| compound | space group | case | functional | result |
|---|---|---|---|---|
| TaWS<sub>2</sub>Se<sub>2</sub> | P-3m1 | - | rVV10 | density of states within about 0.4 eV of the Fermi energy 0.357 states/eV per atom; isotropic shear modulus μ (Hill approximation) 30.08 GPa; Young's modulus (Voigt–Reuss–Hill average) 76.20 GPa; elastic stiffness coefficient c<sub>11</sub> 180.5 GPa; elastic stiffness coefficient c<sub>12</sub> 52.64 GPa; elastic stiffness coefficient c<sub>13</sub> 10.63 GPa |
| Ca4MgSe5 | R-3m | - | r2SCAN meta-GGA | a 4.134 Å; lattice parameter c 50.69 Å; D<sub>calc</sub> 3.847 g/cc; mean NN distance 2.910 Å |
| CdHgZn<sub>2</sub>S<sub>4</sub> | Fmm2 | - | r2SCAN meta-GGA | V/N 22.5 Å^3/atom |
| MgHg<sub>3</sub>SSe<sub>3</sub> | P3m1 | - | r2SCAN meta-GGA | V/N 28.1 Å^3/atom |
| Fe4ZnGa3 | R-3m | - | HSE03 | V/N 13.7 Å^3/atom |
| As<sub>4</sub>PbS<sub>8</sub> | F-43m | at p = 4.5 GPa | PBEsol+D3 | density of states within about 0.4 eV of the Fermi energy 0.310 states/eV per atom |
| YSc4N5 | I4/m | - | HSE06 hybrid DFT | theoretical E<sub>g</sub>^dir 1.693 eV |
| InAlPAs | P3m1 | - | PET-MAD-S 1.6+D3(BJ) (machine-learned potential) | elastic stiffness coefficient c<sub>44</sub> 27.37 GPa; Hill-averaged Poisson ratio 0.291; Vickers hardness H<sub>V</sub> from an empirical formula 5.004 GPa; longitudinal acoustic velocity (polycrystalline average) 5.118 km/s; polycrystalline transverse sound velocity 2.777 km/s; Debye temperature from elastic constants 320.1 K |